DFT results

According to GAM, Zr10Ga3Bi3 (space group P-62m) has a near-Fermi-level density of states (DOS, window half-width ≈ 0.4 eV) of 0.671 states/eV per atom.
At the r2SCAN+D3(BJ) level, the corundum-type Ti₂O₃(112̄0) surface (space group No. 167) (5.0 Å slab) shows a near-Fermi-level density of states (DOS, window half-width ≈ 0.2 eV) of 0.416 states/eV per atom.